Computed values

crystal  symmetry  theory  average volume per atom [Å³/atom]
Pd2AuIn intermetallic  P4/mmm, #123  HISS  16.6